First-principles data

rev-vdW-DF2 gives hydrogen loss from adsorbed (CH$_3$)$_3$CN ((CH$_3$)$_3$CN* → CH$_3$C(CH$_2$)(CH$_3$)N* + H*) on the Mo/Si-terminated (110) slab of tetragonal MoSi$_2$ a r(C···H) of the scissile bond in the transition structure of 1.68 Å, an absolute value of the transition-state imaginary frequency, frozen slab of 721 cm^-1, a net Bader charge of the adsorbate at the transition state of -1.77 e and a ZPE correction to the forward barrier of -0.15 eV. rev-vdW-DF2 gives the surface reaction CH$_2$CH_ads → CH$_2$C_ads + H_ads on single-crystal Rh(211) a r(C···H) of the scissile bond in the transition structure of 1.49 Å, an absolute value of the transition-state imaginary frequency, frozen slab of 671 cm^-1, a net Bader charge of the adsorbate at the transition state of -0.38 e and a ZPE correction to the forward barrier of -0.20 eV.